{"formula": "Fe4Rh5Sb", "sg": "C2/m", "xc": "PBE", "ρ [g/cm3]": 10.05, "energy relative to competing phases [meV atom⁻¹]": 53, "atomization energy per atom [eV/atom]": 5.19, "DOS at EF [per eV per atom]": 1.01}
{"formula": "Ba8Co6Nb2O23", "sg": "P-3m1", "xc": "r2SCAN+U", "ρ [g/cm3]": 6.32, "energy relative to competing phases [meV atom⁻¹]": 11}
{"formula": "CsBaAu3Sb2", "sg": "R-3m, rhombohedral", "xc": "r2SCAN+rVV10", "ρ [g/cm3]": 7.96, "atomization energy per atom [eV/atom]": 3.47}
{"formula": "HfW2Be3", "sg": "P6/mmm, hexagonal", "xc": "PBE", "ρ [g/cm3]": 11.15, "energy relative to competing phases [meV atom⁻¹]": 416, "atomization energy per atom [eV/atom]": 5.56, "DOS at EF [per eV per atom]": 0.59}
{"formula": "NaTa(BO3)2", "sg": "R-3, rhombohedral", "xc": "r2SCAN", "ρ [g/cm3]": 4.88, "energy relative to competing phases [meV atom⁻¹]": 20, "atomization energy per atom [eV/atom]": 6.58}
{"formula": "ZnMn2F6", "sg": "C2/m, monoclinic", "xc": "PBE", "ρ [g/cm3]": 4.08, "energy relative to competing phases [meV atom⁻¹]": 5, "atomization energy per atom [eV/atom]": 4.08}
{"formula": "TbHoAl4", "sg": "F-43m, cubic", "xc": "r2SCAN", "ρ [g/cm3]": 5.98, "energy relative to competing phases [meV atom⁻¹]": 1, "DOS at EF [per eV per atom]": 0.68}
{"formula": "K2ZnCrF6", "sg": "P4/mmm", "xc": "r2SCAN+U", "ρ [g/cm3]": 3.70, "energy relative to competing phases [meV atom⁻¹]": 51}
{"formula": "Pb2MgReO6", "sg": "Fm-3m", "xc": "r2SCAN", "ρ [g/cm3]": 9.54, "energy relative to competing phases [meV atom⁻¹]": 18, "atomization energy per atom [eV/atom]": 5.00, "DOS at EF [per eV per atom]": 0.32}
{"formula": "aluminium oxyfluoride (AlOF)", "sg": "P-3, trigonal", "xc": "PBE", "ρ [g/cm3]": 3.11, "energy relative to competing phases [meV atom⁻¹]": 48, "atomization energy per atom [eV/atom]": 5.74}
{"formula": "KCuFeSe2", "sg": "Cccm, orthorhombic", "xc": "r2SCAN+rVV10", "ρ [g/cm3]": 4.89, "energy relative to competing phases [meV atom⁻¹]": 7, "atomization energy per atom [eV/atom]": 3.80}
{"formula": "GaCr3Se6", "sg": "P31m", "xc": "PBE", "ρ [g/cm3]": 4.97, "energy relative to competing phases [meV atom⁻¹]": 92, "atomization energy per atom [eV/atom]": 3.53, "DOS at EF [per eV per atom]": 0.20}